First-principles data

Si2BP in I-42d, No. 122, (101) slab by r2SCAN (remark: may be polar) => surface energy 1.73 J/m2
SrCa2Ag in Cmcm, No. 63, (001) slab by r2SCAN => surface energy 0.49 J/m2
Ga2AsS in P4/mmm, No. 123, (101) slab by r2SCAN => surface energy 0.24 J/m2
AgMg2AlTe4 in I-42m, No. 121, (102) slab by r2SCAN => surface energy 0.37 J/m2
ScIr3B2 in P6/mmm, No. 191, (11-21) slab by r2SCAN => surface energy 1.97 J/m2
scheelite-type KTcO4 in I41/a, (112) surface by r2SCAN => surface energy 0.21 J/m2
MAX-phase Mo2GaC, (10-12) slab by r2SCAN => surface energy 2.03 J/m2
Ca3Ni2Ge3 in Cmcm, No. 63, (001) slab, no spin by PBEsol => surface energy 0.83 J/m2
CaIn2P2 in P6_3/mmc, No. 194, (10-10) slab by r2SCAN+rVV10 => surface energy 0.89 J/m2
Fe3CoGa in Cm, No. 8, (010) slab by r2SCAN => surface energy 2.07 J/m2
Na2CdGeS4 in Pmn2_1, No. 31, (120) slab by r2SCAN => surface energy 0.27 J/m2
NiIr4 in I4/m, No. 87, (312) slab by r2SCAN => surface energy 2.93 J/m2
Nb5Si3N in P6_3/mcm, No. 193, (21-31) slab by r2SCAN => surface energy 2.37 J/m2
SrNdNi2Ge4 in Amm2, No. 38, (010) slab, no spin by r2SCAN => surface energy 1.17 J/m2
CaMg11Al in C2/m, No. 12, (010) slab by r2SCAN => surface energy 0.81 J/m2
(NH4)2PtCl6 in Fm-3m, No. 225, (531) slab by r2SCAN+rVV10 (remark: perhaps lowered by a distortion) => surface energy 0.26 J/m2
Nd3Dy in P63/mmc, (10-10) surface by r2SCAN+rVV10 => surface energy 1.02 J/m2
SrZrTe3 in Pnma, (001) surface by r2SCAN+rVV10 => surface energy 0.47 J/m2
BiRhTe in P2_13, No. 198, (100) slab by r2SCAN+rVV10 => surface energy 0.98 J/m2
Ag3Al5 in Cm, No. 8, (101) slab by r2SCAN+rVV10 => surface energy 1.03 J/m2
B20 CoSi in P2_13, No. 198, (201) slab, no spin by r2SCAN => surface energy 2.29 J/m2
Sc3GeSe2 in Immm, No. 71, (105) slab by r2SCAN+rVV10 => surface energy 0.92 J/m2
Au2SnTeS2 in Imm2, No. 44, (010) slab by r2SCAN+rVV10 => surface energy 0.24 J/m2
Cu2MgSiTe4 in I-42m, No. 121, (103) slab by r2SCAN+rVV10 => surface energy 0.55 J/m2